Calculated properties

r2SCAN meta-GGA run on ordered Al₀.₅In₀.₂₅Ga₀.₂₅ (P4/mmm, #123) finished: V/N = 19 Å³/atom
PET-OMAD-S (machine-learned potential) run on SrMg₂As₂ (P-3m1, #164), under uniaxial strain of +4.5% in the [0001] direction finished: V/N = 25 Å³/atom
PET-OMat-S (machine-learned potential) run on ordered Sr₀.₅Ca₀.₅Au (Amm2, #38) finished: V/N = 28 Å³/atom
PET-OMat-S (machine-learned potential) run on NbCo₂B₂ (I4/mmm, #139) finished: V/N = 10 Å³/atom